Calculated properties

InGaZnO4 in a low-density amorphous state at 4.75 g/cm³, O atom (neighbours Ga at 2.03 Å (which has 5 O), In at 2.09 Å (5 O), In at 2.16 Å (4 O), Zn at 2.21 Å (4 O)), pristine, quenched model 1, 1 eV broadening, energies calibrated against the measured ZnO peak by r2SCAN with half a core hole (remark: such values missed their lab check; a learned potential made the glass) -> oxygen K-edge photoabsorption onset (defined by σ reaching 0.25 Mb) 531.70 eV, centre of gravity of the oxygen K-edge X-ray absorption spectrum over 528–548 eV 538.56 eV, photon energy of the 1st of 4 absorption maxima at the oxygen K edge 534.4 eV, energy of the 2nd of 4 maxima in the oxygen K-edge X-ray absorption spectrum 536.4 eV, O K-edge absorption peak energy (3rd of 4 peaks) 540.3 eV, X-ray absorption peak energy E_p (O K edge, 4th of 4 peaks) 545.3 eV
polar orthorhombic (Pca21) ZrO2 with N on 3.12% of the anion sites and compensating vacancies on 1.56% of the O sites, uniform switching with interconversion of polar and spacer layers, Zr32O61N2 supercell, no external stress by DFT-r2SCAN (remark: the same calculation in r2SCAN+rVV10 missed its lab check; real films switch at far lower fields) -> intrinsic switching field from the maximum slope of the energy path, forward 8.9 MV/cm, intrinsic coercive field from max. dE/dP along the path, backward switching 5.1 MV/cm